PBE run on Hf3 N4 (Cmc21) finished: ρ = 8.00 g/cm³, E_hull (compound itself excluded from the hull) = 182 meV/atom, cohesive energy per atom = 7.17 eV per atom; vs expt.: Hf3 N4 (cubic (c-Hf3 N4), I-43d): density 13.06 g/cm³
PBE run on Hg1 Na2 O2 (I4/mmm) finished: ρ = 5.72 g/cm³, E_hull (compound itself excluded from the hull) = -162 meV/atom, cohesive energy per atom = 2.80 eV per atom
r2SCAN run on Lu3 Mg1 N1 (Pm-3m) finished: ρ = 8.86 g/cm³, E_hull (compound itself excluded from the hull) = 33 meV/atom, cohesive energy per atom = 4.71 eV per atom, density of states at the Fermi level = 0.70 per eV per atom
r2SCAN+rVV10 run on Ca2La2Sb2O (I4/mmm) finished: ρ = 5.15 g/cm³, cohesive energy per atom = 4.76 eV per atom, density of states at the Fermi level = 0.423 per eV per atom
r2SCAN run on As2 Cs2 Ni1 (Pnma) finished: ρ = 4.70 g/cm³, E_hull (compound itself excluded from the hull) = 13 meV/atom, cohesive energy per atom = 2.88 eV per atom
r2SCAN run on TcO(SO4)·H2O (C2/m) finished: ρ = 3.21 g/cm³, E_hull (compound itself excluded from the hull) = 3 meV/atom, cohesive energy per atom = 4.42 eV per atom
PBE run on Cl6 Cs2 K1 Rh1 (Fm-3m) finished: ρ = 3.27 g/cm³, E_hull (compound itself excluded from the hull) = -30 meV/atom, cohesive energy per atom = 3.17 eV per atom
r2SCAN+rVV10 run on La1 P1 Se3 Th1 (P21/m) finished: ρ = 7.21 g/cm³, cohesive energy per atom = 5.60 eV per atom, density of states at the Fermi level = 0.005 per eV per atom